Ba₂Mg₂As₂O (space group C2/m, no. 12) by r2SCAN → Pugh's ductility index (B/G) 1.52, longitudinal wave velocity 4.50 km/s, v_t 2.66 km/s, average sound velocity 2.95 km/s, Debye temperature 303 K, minimal lattice thermal conductivity (k_min) 0.65 W/(m K)
Sr₂Zn₇Ga (space group P4̄m2, no. 115) by r2SCAN (remark: metallic, and in good metals electrons carry most of the heat) → Pugh's ductility index (B/G) 2.07, longitudinal wave velocity 3.99 km/s, v_t 2.16 km/s, average sound velocity 2.41 km/s, Debye temperature 265 K, minimal lattice thermal conductivity (k_min) 0.63 W/(m K)
K₂Fe(SO₄)F₃ (space group Pbcn, no. 60) by r2SCAN+U → Pugh's ductility index (B/G) 1.99, longitudinal wave velocity 4.36 km/s, v_t 2.39 km/s, average sound velocity 2.67 km/s, Debye temperature 322 K, minimal lattice thermal conductivity (k_min) 0.84 W/(m K)
Sr₅Ge₃ (space group I4/mcm, no. 140) by r2SCAN (remark: metallic, and in good metals electrons carry most of the heat) → Pugh's ductility index (B/G) 1.42, longitudinal wave velocity 3.90 km/s, v_t 2.35 km/s, average sound velocity 2.60 km/s, Debye temperature 241 K, minimal lattice thermal conductivity (k_min) 0.47 W/(m K)
CaIr₂Zn₂B (space group P4/mmm, no. 123) by r2SCAN (remark: metallic, and in good metals electrons carry most of the heat) → Pugh's ductility index (B/G) 1.78, longitudinal wave velocity 5.03 km/s, v_t 2.85 km/s, average sound velocity 3.17 km/s, Debye temperature 376 K, minimal lattice thermal conductivity (k_min) 0.95 W/(m K)
Y₄GeBi₂ (space group I4̄2d, no. 122) by r2SCAN+rVV10 (remark: metallic, and in good metals electrons carry most of the heat) → Pugh's ductility index (B/G) 1.93, longitudinal wave velocity 3.93 km/s, v_t 2.18 km/s, average sound velocity 2.42 km/s, Debye temperature 238 K, minimal lattice thermal conductivity (k_min) 0.50 W/(m K)
YHf₂Co₃ (space group P4/mmm, no. 123) by r2SCAN (remark: metallic, and in good metals electrons carry most of the heat) → Pugh's ductility index (B/G) 1.70, longitudinal wave velocity 4.69 km/s, v_t 2.69 km/s, average sound velocity 2.99 km/s, Debye temperature 347 K, minimal lattice thermal conductivity (k_min) 0.85 W/(m K)
Mn₂V₂O₇ (manganese pyrovanadate) (space group P2₁/c, no. 14) by r2SCAN+U → Pugh's ductility index (B/G) 2.48, longitudinal wave velocity 5.85 km/s, v_t 3.00 km/s, average sound velocity 3.36 km/s, Debye temperature 428 K, minimal lattice thermal conductivity (k_min) 1.2 W/(m K)
C₉H₁₆ClCuNO₈ (space group P1̄, no. 2) by r2SCAN+rVV10 → Pugh's ductility index (B/G) 3.21, longitudinal wave velocity 4.28 km/s, v_t 2.01 km/s, average sound velocity 2.26 km/s, Debye temperature 318 K, minimal lattice thermal conductivity (k_min) 1.0 W/(m K)
SrScZn₄ (space group P6/mmm, no. 191) by r2SCAN (remark: metallic, and in good metals electrons carry most of the heat) → Pugh's ductility index (B/G) 1.60, longitudinal wave velocity 4.51 km/s, v_t 2.63 km/s, average sound velocity 2.92 km/s, Debye temperature 316 K, minimal lattice thermal conductivity (k_min) 0.72 W/(m K)
Cu₂SnS₃ (dicopper tin trisulfide) (space group Imm2, no. 44) by r2SCAN → Pugh's ductility index (B/G) 2.52, longitudinal wave velocity 4.91 km/s, v_t 2.50 km/s, average sound velocity 2.80 km/s, Debye temperature 307 K, minimal lattice thermal conductivity (k_min) 0.75 W/(m K) [experimental value: Cu2SnS3 (phase not stated): longitudinal speed of sound 4.95 km/s (298 K, ultrasonic), Debye temperature 214 K]
Na6SnI8 (space group Fm-3m) by r2SCAN+rVV10 → Pugh's ductility index (B/G) 1.72, longitudinal wave velocity 2.69 km/s, v_t 1.54 km/s, average sound velocity 1.71 km/s, Debye temperature 156 K, minimal lattice thermal conductivity (k_min) 0.30 W/(m K)
In4As3P (space group P-43m) by r2SCAN+rVV10 → Pugh's ductility index (B/G) 2.10, longitudinal wave velocity 4.35 km/s, v_t 2.35 km/s, average sound velocity 2.62 km/s, Debye temperature 259 K, minimal lattice thermal conductivity (k_min) 0.55 W/(m K)
La₃Rh₄Bi₂Sb₂ (space group P3̄m1, no. 164) by r2SCAN (remark: metallic, and in good metals electrons carry most of the heat) → Pugh's ductility index (B/G) 6.58, longitudinal wave velocity 3.45 km/s, v_t 1.22 km/s, average sound velocity 1.39 km/s, Debye temperature 143 K, minimal lattice thermal conductivity (k_min) 0.39 W/(m K)
Ag₄TeSe₅ (space group I4/m, no. 87) by r2SCAN (remark: metallic, and in good metals electrons carry most of the heat) → Pugh's ductility index (B/G) 3.03, longitudinal wave velocity 3.69 km/s, v_t 1.77 km/s, average sound velocity 1.99 km/s, Debye temperature 211 K, minimal lattice thermal conductivity (k_min) 0.51 W/(m K)
Sc₅Rh₄Sn (space group P4/mmm, no. 123) by r2SCAN (remark: metallic, and in good metals electrons carry most of the heat) → Pugh's ductility index (B/G) 2.32, longitudinal wave velocity 5.20 km/s, v_t 2.72 km/s, average sound velocity 3.04 km/s, Debye temperature 347 K, minimal lattice thermal conductivity (k_min) 0.87 W/(m K)